Calculations on substitutional Mo on the Sn site in Sb2SnTe4 [R-3m] (on 1 of 4 sublattice sites) with r2SCAN+rVV10 yield a substitution energy of 1.67 eV.
With hybrid DFT (HSE06), we obtain for the (001) surface of Zr2NiGe2 [C2/m] (8.5 Å film) a calculated E_gap of 0.00 eV.
With hybrid DFT (HSE06), we obtain for substitutional In on the Cd site in CdMgO3Zn [C2/m] (12.5% In substitution) a calculated largest gap near E_F of 1.845 eV and a calculated gap between the highest occupied and lowest unoccupied levels of 0.000 eV.
With DFT (PBEsol), we obtain for CuSScSe2Sr [Cmcm] an electron band mass of 0.62 m_0.
With WC, we obtain for Bi substituting for Ni in wolframite-type NiMoO4 [P2/c] (1 in 4) (remark: not the ground state) a net μ_spin per cell of 5 μB and a maximum site-projected spin moment of 1.422 μB.
Calculations on CaGeMg (100) [Pnma] (11.1 Å thick film) with DFT (PBEsol) yield a surface formation energy of 0.91 J/m2.
Calculations on substitutional Ga on the Al site in AlCoHfRu [F-43m] (on 1 of 8 sublattice sites) with MACE-MPA-0 (machine-learned potential) yield a substitution energy of 0.49 eV.
Calculations on substitutional Pd on the Cu site in Cu2GeTe3 [Cm] (on 1 of 10 sublattice sites) with SevenNet-0 (machine-learned potential) yield a substitution energy of -0.41 eV.